Computed values

A neutral indium-on-gold antisite defect (site 2 of 2) in monoclinic Au₄InSb (P2/c) (24 atoms per supercell) was studied in r²SCAN, where its average nearest-neighbor outward relaxation at the defect site equals 0.051 Å and its maximum atomic displacement in the host lattice equals 0.256 Å.

Within GGA-PBEsol, a neutral palladium atom occupying a Cm lattice site in cubic CmPd₃ (Pm-3m) (32 atoms per supercell) is found to have an average nearest-neighbor outward relaxation at the defect site of -0.072 Å and a maximum atomic displacement in the host lattice of 0.072 Å.

A neutral indium-on-arsenic antisite defect in trigonal In₃As₂Sb (P-3m1) (24 atoms per supercell) was studied in GGA-PBEsol, where its average nearest-neighbor outward relaxation at the defect site equals 0.160 Å and its maximum atomic displacement in the host lattice equals 0.208 Å.

A neutral cadmium-on-magnesium antisite defect (site 3 of 3) in monoclinic Mg₃CdZn₂Te₆ (Cm) (36 atoms per supercell) was studied in r²SCAN, where its average nearest-neighbor outward relaxation at the defect site equals 0.040 Å and its maximum atomic displacement in the host lattice equals 0.041 Å.

A neutral indium-on-aluminum antisite defect in orthorhombic In₂Ga₃AlAs₆ (Pmm2) (48 atoms per supercell) was studied in HSE, where its average nearest-neighbor outward relaxation at the defect site equals 0.136 Å and its maximum atomic displacement in the host lattice equals 0.141 Å.

Within r²SCAN, a neutral Y vacancy in BaY3Ru (P63/mmc) (30-atom cell) is found to have an average nearest-neighbor outward relaxation at the defect site of -0.093 Å and a maximum atomic displacement in the host lattice of 0.222 Å.

A neutral platinum-on-thorium antisite defect in hexagonal ThPtIn (P-62m) (27 atoms per supercell) was studied in r²SCAN, where its average nearest-neighbor outward relaxation at the defect site equals 0.004 Å and its maximum atomic displacement in the host lattice equals 0.266 Å.

Within r²SCAN, a neutral S vacancy in Pd3NiS4 (P42/m) (32-atom cell) is found to have an average nearest-neighbor outward relaxation at the defect site of -0.054 Å and a maximum atomic displacement in the host lattice of 0.120 Å.

A neutral tin-on-sulfur antisite defect (next to 3 Pt) in trigonal Sn₄PtS₂Se₈ (P3m1) (45 atoms per supercell) was studied in r2SCAN+rVV10, where its average nearest-neighbor outward relaxation at the defect site equals 0.012 Å and its maximum atomic displacement in the host lattice equals 0.180 Å.

A neutral selenium monovacancy in monoclinic Ta₂InSe₂S₂ (Cm) (35 atoms per supercell) was studied in r²SCAN, where its average nearest-neighbor outward relaxation at the defect site equals -0.055 Å and its maximum atomic displacement in the host lattice equals 0.315 Å.

A neutral Ge-on-Ni antisite (12-fold site) in BaNi3Ge2 (P63/mmc) (36-atom cell) was studied in r²SCAN, where its average nearest-neighbor outward relaxation at the defect site equals 0.018 Å and its maximum atomic displacement in the host lattice equals 0.170 Å.

Within r²SCAN, a neutral Mg-on-Rh antisite in MgRh3Zn2O8 (R-3m) (28-atom cell) is found to have an average nearest-neighbor outward relaxation at the defect site of 0.042 Å and a maximum atomic displacement in the host lattice of 0.079 Å.